Computed values

## BaCuO$_2$ in P3$_1$21, #152, neutral oxygen self-interstitial, 36-atom simulation cell
r2SCAN meta-GGA results
electronic density of states near the Fermi level (within about 0.4 eV): 0.410 states/eV per atom

## K$_3$MgZn$_2$As$_3$O$_{12}$ in C2, #5
PBEsol+D3(BJ) results
calculated band gap: 3.48 eV

## TaWSi in Pnma, #62
r2SCAN+SOC results
electronic density of states near the Fermi level (within about 0.4 eV): 0.558 states/eV per atom

## Cs$_2$GeI$_4$ in I4/mmm, #139, neutral iodine antisite on the germanium site, pure-element reservoirs, 35-atom supercell
r2SCAN meta-GGA results
E$_{form}$: 2.03 eV

## Hf$_2$TaMoSi$_2$ in Pmn2$_1$, #31
GGA-PBEsol results
electronic density of states near the Fermi level (within about 0.4 eV): 0.299 states/eV per atom

## W3Mo2S7Se3 in Cm, sheet, 2 layers
r2SCAN meta-GGA results
effective mass of electrons: 0.41 m0

## Pb$_4$Sn$_3$S$_7$ in Imm2, #44, neutral missing lead atom (site 3 of 4), 28-atom simulation cell
HSE06 hybrid DFT results
calculated largest spacing between adjacent energy levels near the Fermi level: 0.713 eV
calculated highest occupied to lowest unoccupied eigenvalue gap: 0.713 eV

## Zr4InC2S in P-6m2, (11-20) surface, 6.7 Å film
HISS results
electronic density of states near the Fermi level (within about 0.2 eV): 0.380 states/eV per atom